{"formula": "H-covered Si(100)-p(2×1) with all dimers doubly occupied (one H per dimer Si)", "case": "O atom (in C3CoNO4; bonded to N, and to Si of the surface) of reacted Co(CO)3(NO) (inserted into a surface Si-Si bond), surface coverage 0.85 nm⁻²", "xc": "r2SCAN on r2SCAN+rVV10 geometries", "remark": "other products may be lower", "net Bader charge of the oxygen atom in the ground state [e]": -1.03}
{"formula": "hydroxylated monoclinic HfO2(-111) surface (2.3 terminal OH/nm², 2.3 bridging OH/nm²)", "case": "surface O atom (bonded to O and 3 Hf; 2.2 Å below the adsorbate-free surface's top heavy atom; one of 2 alike) beside reacted ClF3 (split into ClF2 (on Hf) and F (on Hf)), surface coverage 0.76 nm⁻²", "xc": "r2SCAN on r2SCAN+rVV10 geometries", "remark": "other products may be lower; less sure, as electrons probably drifted into a level that the hole pulls down", "Bader charge on O in the core-hole state, including the charge of the hole [e]": -0.42}
{"formula": "alpha-quartz SiO2", "sg": "P3221", "case": "Zr_Si–V_O pair, defect charge of 0", "xc": "r²SCAN", "remark": "the vacancy's electrons may be shared out unevenly", "Bader charge of one O atom 3.4 Å from the defect center [e]": -1.62, "Bader charge of one Si atom 3.4 Å from the defect center [e]": 3.22, "Bader charge of one O atom 3.5 Å from the defect center [e]": -1.62, "Bader charge of one O atom 3.6 Å from the defect center [e]": -1.62, "Si Bader charge averaged over 2 atoms located 3.8 Å from the center of the defect [e]": 3.22, "Bader charge of one O atom 3.9 Å from the defect center [e]": -1.62}
{"formula": "ZnGaInO4", "sg": "P2/m", "case": "Ga_Zn–Li_Zn pair, Ga and Zn ordered in rows, charge 0, atom: O with 2 Ga at 1.87 to 2.04 Å, 1 Zn at 1.96 Å and 1 Li at 1.97 Å, 2.0 Å from the defect", "xc": "r²SCAN", "net Bader charge on O in the ground state [e]": -1.32, "Δq_Bader(O) relative to the pristine bulk [e]": -0.02}